Computed values

| crystal | space group | case | functional | remark | solution energy referenced to the solute's elemental chemical potential [eV] |
|---|---|---|---|---|---|
| iridium oxide (IrO$_{2}$) | P4$_{2}$/mnm, No. 136 | dilute O-site C (CO) | r2SCAN meta-GGA | with a chemical potential of -1.42 eV for the replaced atom | 1.66 |
| barium nickel silicide (BaNi$_{2}$Si) | Pmmn, No. 59 | dilute limit of Mg doping | r2SCAN meta-GGA | it replaces Si; with a chemical potential of -1.82 eV for the replaced atom | 0.55 |